Crystal	Theory	Remark	Result
ε-GaSe(0001) with a ZrSe2(0001) overlayer	r²SCAN+rVV10	-	work of separation per unit area 0.30 J m-2; smallest cross-interface atomic separation 3.84 Å; potential step due to the interface dipole 0.16 eV
LaOCl(001) with a ZrSiS(001) overlayer	r²SCAN+rVV10	this method failed a lab check: work of separation	work of separation per unit area 0.23 J m-2
Fm-3m Ag(100) on P-4m2 InGaSb2(001) [zincblende (100)]	r²SCAN+rVV10	this method failed a lab check: work of separation	work of separation per unit area 1.19 J m-2
In(101)/HfN(110) (rock salt structure) interface	r²SCAN+rVV10	-	interface separation energy 2.19 J m-2; Wad (capped at 2γ_metal) 1.03 J m-2; wetting angle θ 0 deg; equilibrium interface separation deq 2.38 Å
I-42d CuBSe2(101) on F-43m BN(110)	r²SCAN+rVV10	-	work of separation per unit area 0.44 J m-2; smallest cross-interface atomic separation 2.03 Å; potential step due to the interface dipole 0.33 eV
I-42d CdSnP2(100) on I-42d MgGeP2(001)	r²SCAN+rVV10	-	work of separation per unit interface area 2.58 J m-2; min. cross-interface atomic distance 2.28 Å; interface dipole barrier -0.01 eV
CaCN2(01-12) with a FePt(100) overlayer	r²SCAN+rVV10	this method failed a lab check: work of separation	work of separation per unit area 1.20 J m-2
Si2CN4(100) with an YMg(111) overlayer	r²SCAN+rVV10	this method failed a lab check: work of separation	work of separation per unit area 2.14 J m-2